DFT results

With LDA, we obtain for PbAgSeF [P4/nmm, no. 129] (remark: doubtful) a CBM effective mass of 0.31 m0.